Calculated properties

formula, symmetry, theory, result
orthorhombic CdZnInOF5, "Pca2_1, no. 29", G₀W₀@r2SCAN, G₀W₀ onset energy for fast impact ionization by hot electrons 13.0 eV; computed G0W0 band gap used for the impact ionization rates 4.09 eV; hole energy at the onset of rapid impact ionization from G₀W₀ 13.0 eV; one-shot GW lifetime of electrons 15 eV above the bottom of the conduction band 5.54 fs
rhombohedral InRhS3, "R3c, no. 161", G₀W₀@r2SCAN, G₀W₀ onset energy for fast impact ionization by hot electrons 4.9 eV; computed G0W0 band gap used for the impact ionization rates 0.84 eV; hole energy at the onset of rapid impact ionization from G₀W₀ 2.3 eV; one-shot GW lifetime of electrons 15 eV above the bottom of the conduction band 0.61 fs
orthorhombic Li2InGeO3N, "Pmn2_1, no. 31", G₀W₀@r2SCAN, G₀W₀ onset energy for fast impact ionization by hot electrons 10.4 eV; computed G0W0 band gap used for the impact ionization rates 3.36 eV; hole energy at the onset of rapid impact ionization from G₀W₀ 7.0 eV; one-shot GW lifetime of electrons 15 eV above the bottom of the conduction band 2.30 fs
rhombohedral Ba3SnS, "R3c, no. 161", G₀W₀@r2SCAN, G₀W₀ onset energy for fast impact ionization by hot electrons 2 eV; hole energy at the onset of rapid impact ionization from G₀W₀ 6.0 eV; one-shot GW lifetime of electrons 15 eV above the bottom of the conduction band 0.32 fs; computed G0W0 band gap used for the impact ionization rates 1.15 eV
orthorhombic RbKHgGe, "Ama2, no. 40", G₀W₀@r2SCAN, G₀W₀ onset energy for fast impact ionization by hot electrons 2.4 eV; computed G0W0 band gap used for the impact ionization rates 0.64 eV; hole energy at the onset of rapid impact ionization from G₀W₀ 1.4 eV; one-shot GW lifetime of electrons 15 eV above the bottom of the conduction band 0.36 fs
orthorhombic Rb2HgGe, "Cmcm, no. 63", G₀W₀@r2SCAN, G₀W₀ onset energy for fast impact ionization by hot electrons 2.5 eV; computed G0W0 band gap used for the impact ionization rates 0.68 eV; hole energy at the onset of rapid impact ionization from G₀W₀ 1.5 eV; one-shot GW lifetime of electrons 15 eV above the bottom of the conduction band 0.37 fs
orthorhombic NaHf(CN2)N, "Cmme, no. 67", G₀W₀@r2SCAN, G₀W₀ onset energy for fast impact ionization by hot electrons 6.9 eV; computed G0W0 band gap used for the impact ionization rates 2.95 eV; hole energy at the onset of rapid impact ionization from G₀W₀ 12.5 eV; one-shot GW lifetime of electrons 15 eV above the bottom of the conduction band 0.78 fs
hexagonal GaHf2(CN2)N3, "P-6m2, no. 187", G₀W₀@r2SCAN, G₀W₀ onset energy for fast impact ionization by hot electrons 5.9 eV; computed G0W0 band gap used for the impact ionization rates 3.27 eV; hole energy at the onset of rapid impact ionization from G₀W₀ 6.2 eV; one-shot GW lifetime of electrons 15 eV above the bottom of the conduction band 0.68 fs
BaTe2, P63/mmc, G₀W₀@r2SCAN, G₀W₀ onset energy for fast impact ionization by hot electrons 4.1 eV; computed G0W0 band gap used for the impact ionization rates 2.26 eV; hole energy at the onset of rapid impact ionization from G₀W₀ 9.0 eV; one-shot GW lifetime of electrons 15 eV above the bottom of the conduction band 0.54 fs
monoclinic In3AlTi2Se10, "Cm, no. 8", G₀W₀@r2SCAN, G₀W₀ onset energy for fast impact ionization by hot electrons 4.6 eV; hole energy at the onset of rapid impact ionization from G₀W₀ 2.8 eV; one-shot GW lifetime of electrons 15 eV above the bottom of the conduction band 0.52 fs; computed G0W0 band gap used for the impact ionization rates 1.37 eV
orthorhombic LiZnGaO3, "C222, no. 21", G₀W₀@r2SCAN, G₀W₀ onset energy for fast impact ionization by hot electrons 11.9 eV; computed G0W0 band gap used for the impact ionization rates 4.64 eV; hole energy at the onset of rapid impact ionization from G₀W₀ 12.5 eV; one-shot GW lifetime of electrons 15 eV above the bottom of the conduction band 3.52 fs
cubic Ba2PbTiO6, "Fm-3m, no. 225", G₀W₀@r2SCAN, G₀W₀ onset energy for fast impact ionization by hot electrons 10.3 eV; computed G0W0 band gap used for the impact ionization rates 3.19 eV; hole energy at the onset of rapid impact ionization from G₀W₀ 7.1 eV; one-shot GW lifetime of electrons 15 eV above the bottom of the conduction band 1.33 fs